Calculated properties

In3AlSb4 [Pm] by HISS => volume 32.9 Å³ per atom